Compound & Symmetry & Case & Functional & Effective mass of electrons [mₑ] & experimental value \\
\hline
SiC & P-6m2 & +2% uniaxial strain along [1-100] & GGA-PBEsol & 0.39 & unstrained SiC (α, P63mc): electron mass 0.6 m_e (averaged effective mass) \\